Calculated properties

With r2SCAN+rVV10, we obtain for BiBa₂RbO [P4/mmm] an electron effective mass for density of states calculations of 0.26 m₀, an effective density of states in the conduction band at 300 K of 3.3e+18 per cm³, an energy distance from the lowest conduction band to the next of 0.68 eV, a hole effective mass of 0.31 m₀, a valence band DOS mass of 0.52 m₀ and an effective density of states in the valence band at 300 K of 9.5e+18 per cm³.